First-principles data

[DFT-PBE] monoclinic ordered Hg0.25Cd0.75S (Cm): average electron effective mass = 0.08 m_0
[DFT-PBE] tetragonal ordered PbHf0.5Zr0.5O3 (P4/mmm) (remark: doubtful): average electron effective mass = 0.28 m_0
[PBE+D3(BJ)] trigonal ordered W0.5Mo0.5S0.5Se1.5 (P3m1), -2.25% isotropic strain within the (0001) plane: average electron effective mass = 0.43 m_0
[TPSS] trigonal ScAl3O6 (P-3m1), at a pressure of 4 GPa: average electron effective mass = 1.87 m_0
[revPBE+D3] BN, atomically thin sheet: average electron effective mass = 0.89 m_0
[GFN1-xTB (tight binding)] monoclinic GeSi2N4 (Pm), -2% isotropic strain within the (001) plane (remark: doubtful): average electron effective mass = 1.38 m_0
[AM05] TiO2-B, ε_biax = +2.4% in the (001) plane, all other strains zero: average electron effective mass = 2.39 m_0; vs measured: unstrained TiO2 (anatase, I41/amd): electron mass 1 m_e (single crystal)
[DFT-r2SCAN] tetragonal Ba2PbHfO6 (P4/mmm) (remark: doubtful): average electron effective mass = 0.33 m_0
[MS2] tetragonal ordered Ca0.5Ba0.5SnO3 (P4/mmm): average electron effective mass = 0.20 m_0
[DFT-PBEsol] CdZnSe2 (P-4m2), +3% biaxial strain in the (001) plane: average electron effective mass = 0.07 m_0
[DFT-PBEsol] monoclinic CdSnO3 (C2/m), -3.6% isotropic strain within the (001) plane: average electron effective mass = 0.12 m_0
[DFT (LDA)] rhombohedral BiInSe2Te (R3m) (remark: doubtful: the gap is so narrow that the bands may be inverted): average electron effective mass = 0.18 m_0